Simulation summary

Within transition-state theory on optB88-vdW//r2SCAN+rVV10, the reaction [C2H5S]* + MoO2Cl2 → Cl* + [C2H5S]MoO2Cl at a full inhibitor layer of ethanethiol (bound by EtSH + OH* → C2H5S* + H2O; 4.5 per nm²), less one molecule per cell, on OH-terminated amorphous Al2O3 (7.2 OH nm⁻²) (A = 1.11 nm², P = 10 Pa) (remark: not checked against measurements; one patch of a glass that a learned potential made; the slab has a lower form; with estimated vibrations) is found to have a log10 of the net rate per site in s⁻¹, ignoring competing reactions (250 °C) of 3.2, a log10 of the net rate per site in s⁻¹, ignoring competing reactions (400 °C) of 2.1 and a log10 of the net rate per site in s⁻¹, ignoring competing reactions (550 °C) of 1.4.

The reaction Si-OH + H2O → Si-OH + H2O of one molecule with one Si-OH bond in amorphous SiO2 (OH/Si = 1/6, modeled as Si36O75H6) (arithmetic mean across 3 typical bonds) was studied in PBE0-D3(BJ) on r2SCAN+rVV10 geometries (remark: the same calculation in r2SCAN+rVV10 missed its lab check on reaction energies; the glass is a bond-switching model; an exchange, so it measures only a rearrangement of the glass), where its reaction energy (from the free gas and the empty glass, with the by-product removed to the gas, negative if favourable) equals -0.01 eV.